When a C atom (bonded to H and 2 C) of intact adsorbed hexafluoroacetylacetone (enol) on aminated monoclinic HfO2(001), with 3.8 bridging NH2 and 3.8 bridging OH per nm² (coverage 0.95 per nm²) is calculated with r2SCAN+rVV10 (remark: the surface is metastable, as it has a lower form; at best metastable, as a reacted form is lower; a bond of the surface opens), the bond length C-H is 1.08 Å, the shortest bond length C-C is 1.34 Å, the longest bond length C-C is 1.51 Å and the height above the adsorbate-free surface's top heavy atom is 2.5 Å.

When a C atom (in C5H16NSi, which has no bond to the surface; bonded to 3 H and N; one of 2 alike) of reacted SiMe3(NMe2) (turned into C5H16NSi (with H from the slab, with no bond to the surface)) on α-quartz SiO2(10-10) carrying 7.6 nm⁻² of vicinal silanols (surface concentration Γ = 0.76 nm⁻²) is calculated with r2SCAN+rVV10 (remark: other products may be lower), the bond length C-H is 1.09 Å, the bond length C-N is 1.48 Å and the height above the adsorbate-free surface's top heavy atom is 2.1 Å.

When a C atom (bonded to 2 H, C and S) of intact adsorbed HexSH on amorphous Al2O3 surface with OH at an areal density of 7.2 nm⁻² (surface concentration Γ = 0.45 nm⁻²) is calculated with r2SCAN+rVV10 (remark: one small patch, and a learned potential made the glass; the surface is metastable, as it has a lower form), the bond length C-H is 1.09 Å, the bond length C-C is 1.52 Å, the bond length C-S is 1.82 Å and the height above the adsorbate-free surface's top heavy atom is 1.2 Å.

When a C atom (in C9H21O3Ti; bonded to H, O and 2 C; C-O 1.45 Å, C-C 1.51 to 1.52 Å; one of 2 alike) of the adsorbed product of the step Ti(OiPr)4 → Ti(OiPr)3* + OiPr* on bare (101) surface of anatase TiO2 (surface concentration Γ = 0.86 nm⁻²) is calculated with r2SCAN+rVV10 (remark: the product may have lower forms), the bond length C-H is 1.09 Å and the height above the adsorbate-free surface's top heavy atom is 2.5 Å.

When a C atom (in CH3; bonded to 3 H, and to 3 Cu of the surface) of the adsorbed product of the step Pt(MeCp)Me3 → Pt(MeCp)Me2* + Me* on bare Cu(111) (coverage 1.14 per nm²) is calculated with r2SCAN+rVV10 (remark: the product may have lower forms), the bond length C-H is 1.10 Å, the shortest bond length C-Cu (to the surface) is 2.21 Å, the longest bond length C-Cu (to the surface) is 2.25 Å and the height above the adsorbate-free surface's top heavy atom is 1.8 Å.

We ran r2SCAN+rVV10 on a C atom (bonded to 3 H and Si; C-Si 1.86 Å) of intact adsorbed SiMe3Cl on beta-Si3N4 (10-10) (clean surface) (surface concentration Γ = 0.76 nm⁻²) (remark: at best metastable, as a reacted form is lower) and found that its bond length C-H is 1.09 Å and its height above the adsorbate-free surface's top heavy atom is 5.2 Å.

We ran r2SCAN+rVV10 on a C atom (bonded to H and C, and to 2 Ru of the surface; one of 2 alike) of intact adsorbed C2H2 on Ru(0001)-(2×2) with 0.25 ML of O in hcp sites (surface concentration Γ = 0.99 nm⁻²) and found that its bond length C-H is 1.09 Å, its bond length C-C is 1.39 Å, its shortest bond length C-Ru (to the surface) is 2.04 Å, its longest bond length C-Ru (to the surface) is 2.16 Å and its height above the adsorbate-free surface's top heavy atom is 0.6 Å.